{"formula": "tetragonal Mg2Co2Si", "sg": "P4/mbm", "xc": "HSE06 hybrid DFT", "electronic DOS in a window of about ±0.2 eV centered on the Fermi energy [states/eV per atom]": 0.322}
{"formula": "rhombohedral ordered GaP0.2As0.8", "sg": "R-3m", "case": "on the lattice of In5PAs4", "xc": "MS-PBEl", "electronic DOS in a window of about ±0.2 eV centered on the Fermi energy [states/eV per atom]": 0.514}
{"formula": "SrNiPdSi", "sg": "R3m", "xc": "SOGGA", "electronic DOS in a window of about ±0.2 eV centered on the Fermi energy [states/eV per atom]": 0.555, "⟨vF⟩ [10⁵ m/s]": 5.717}
{"formula": "trigonal Hf3SSe2Te3", "sg": "P3m1", "xc": "OFR2", "electronic DOS in a window of about ±0.2 eV centered on the Fermi energy [states/eV per atom]": 0.190}
{"formula": "Pt2Si", "sg": "P-62m", "case": "+4.5% shear strain between [1-100] and [11-20]", "xc": "mBEEF", "electronic DOS in a window of about ±0.2 eV centered on the Fermi energy [states/eV per atom]": 0.199}
{"formula": "NbWTe4", "case": "isolated sheet", "xc": "r2SCAN meta-GGA", "electronic DOS in a window of about ±0.2 eV centered on the Fermi energy [states/eV per atom]": 0.599}
{"formula": "orthorhombic Sc4S3", "sg": "Cmmm", "xc": "rMS-RPBEl", "electronic DOS in a window of about ±0.2 eV centered on the Fermi energy [states/eV per atom]": 0.478}
{"formula": "tetragonal Hf5Cd3", "sg": "P4/mmm", "xc": "N12", "electronic DOS in a window of about ±0.2 eV centered on the Fermi energy [states/eV per atom]": 0.674}
{"formula": "tetragonal Ca2CrO4", "sg": "I4/mmm", "case": "+4.5% shear strain between [110] and [001]", "xc": "optPBE-vdW", "electronic DOS in a window of about ±0.2 eV centered on the Fermi energy [states/eV per atom]": 0.371, "spin polarization near the Fermi level [%]": 90.83, "maximum site-projected spin moment [μB]": 1.782, "strain energy per atom [meV/atom]": 6.337, "shear component of the stress tensor [GPa]": 3.785}
{"formula": "tetragonal CrMnPt6", "sg": "P4/mmm", "case": "+2% biaxial strain in the (110) plane, other dimensions held", "xc": "r2SCAN meta-GGA", "electronic DOS in a window of about ±0.2 eV centered on the Fermi energy [states/eV per atom]": 1.152, "spin polarization near the Fermi level [%]": 39.81, "maximum site-projected spin moment [μB]": 4.131, "average in-plane stress (tensile positive) [GPa]": 9.345}
{"formula": "orthorhombic CrB", "sg": "Cmcm", "case": "+1.5% shear strain between [001] and [010]", "xc": "HSE06 hybrid DFT", "electronic DOS in a window of about ±0.2 eV centered on the Fermi energy [states/eV per atom]": 0.414, "⟨vF⟩ [10⁵ m/s]": 4.900, "strain energy per atom [meV/atom]": 1.351, "shear component of the stress tensor [GPa]": 3.645}
{"formula": "orthorhombic Ta3HgN", "sg": "Cmcm", "xc": "DFT (PBEsol)", "electronic DOS in a window of about ±0.2 eV centered on the Fermi energy [states/eV per atom]": 0.463, "Hill-averaged shear modulus GH [GPa]": 73.44, "Young's modulus E in the Hill approximation [GPa]": 198.3, "isotropic Poisson ratio (VRH)": 0.350, "isotropic aggregate VP [km/s]": 4.402, "polycrystalline transverse sound velocity [km/s]": 2.113}